{"compound": "gallium dangling bond back-bonded to three N atoms with an H atom added, near the interface of SiO2 on the polar faces of Al0.25Ga0.75N", "system": "in the Al0.25Ga0.75N layer, 0.6 Å from its metal-polar (0001) boundary with SiO2 (interface 1)", "method": "HSE06", "remark": "one site in one model; shallow levels aren't counted; a lower structure may be missing; a form with H as a separate proton is probably lower", "stable charge across the gap of Al0.25Ga0.75N [e]": 0.00}